First-principles data

At the HSE06 ΔSCF on r²SCAN geometries level, a Zn atom (neighbours O at 1.93, 1.95 and 2.10 Å; H at 1.60 Å; nearest metal Ga at 2.78 Å; 1.6 Å from the defect) at interstitial H (charge -1; as H on metal; nearest metals Zn at 1.6 Å, Ga at 2.0 Å, Zn at 2.2 Å, Zn at 2.8 Å and Ga at 2.9 Å) in amorphous InGaZnO4 quenched at 3 K/ps (remark: not checked against measurements; a learned potential made the glass; usually not the lowest form at this charge; without the cell's charged background, about 0.2 eV higher per unit of positive charge) shows a Zn 2p chemical shift in binding energy, referenced to the average of all Zn sites in the defect-free film of 0.19 eV.